Simulation summary

Within r2SCAN+rVV10, FrTlS4 (P1) is found to have a splitting of the top two valence bands of 0.28 eV.
Within r2SCAN+rVV10, RbGe3As3 (Pnma) is found to have a splitting of the top two valence bands of 0.00 eV.